Simulation summary

Calculations on CoNi3Si4 in #11 with r²SCAN yield a ΔH_f of -0.47 eV/atom.
Calculations on Ti2MoHg in #123 with r²SCAN yield a ΔH_f of -0.19 eV/atom.
With GGA-PBEsol, we obtain for NbCrSi in #189 a ΔH_f of -0.55 eV/atom.
Calculations on Nb4Al3C6 in P63/mmc with r²SCAN yield a ΔH_f of -0.43 eV/atom.